First-principles data

rev-vdW-DF2//r2SCAN+rVV10 gives O3 adsorbed on bare Ge(111), with adatoms and rest atoms (2×2) (coverage 0.60 per nm², intact) (remark: the same calculation in r2SCAN+rVV10 missed its lab check; at best metastable, as a reacted form is lower in r2SCAN+rVV10; a bond of the surface opens) an adsorbate binding energy E$_{b}$ (more negative = stronger binding) of -2.45 eV.